| compound | case | functional | Voronoi spin population of the atom [electrons] |
|---|---|---|---|
| silicon | Ti interstitial, charge +2, spin 1, about C3v symmetry, nucleus: Si with 4 Si at 2.34 to 2.42 Å and 1 Ti at 2.51 Å, 2.51 Å from the atom with the most spin | PBEsol on HSE06 geometries | 0.058 |